First-principles data

Compound & Case & Functional & Remark & in vacuo electronic energy contribution to the free energy of activation at 25 °C [kJ mol⁻¹] & Solvation contribution to the Gibbs free energy of activation (implicit solvent, 25 °C) [kJ mol⁻¹] & Zero-point vibrational energy (ZPVE) contribution to the Gibbs energy of activation at 25 °C [kJ mol⁻¹] & Thermal contribution to the activation enthalpy (excluding zero-point energy) at 25 °C [kJ mol⁻¹] & -TΔS term in the Gibbs free energy barrier at 25 °C [kJ mol⁻¹] \\
\hline
aqueous oxidation of the Ge-Ge bond of GeH3-GeH3 (a cluster model of germanium) by HO2⁻ & etchant conc. 1 M, single-step oxidation, 3 added explicit H₂O & ωB97M-V/SMD//B3LYP-D4 & this method missed its lab check; probably too high, as this functional overestimates saddles with a long O-O bond; ωB97M-V's barriers for Ge and SiGe are far above those from measured etch rates & 4.0 & 67.6 & 3.0 & 1.4 & 46.6 \\
the aqueous cleavage of the Ga-O bond of Ga(OH)2(H2O)-OGa(OH)2(H2O) (a cluster model of Ga2O3) by oxalic acid & 3 further explicit waters, etchant at 1 mol/L, a path on which the metal first binds the new group & ωB97M-V/SMD//B3LYP-D4 & this method missed its lab check; the metal has fewer neighbors than in many solids, so may react far more easily than its film; the metal may hold too few waters; ωB97M-V's barriers on metals are below measured ones; forms with a further bridge, which can be much lower, were left out & 73.3 & -8.3 & -5.6 & -2.6 & 3.8 \\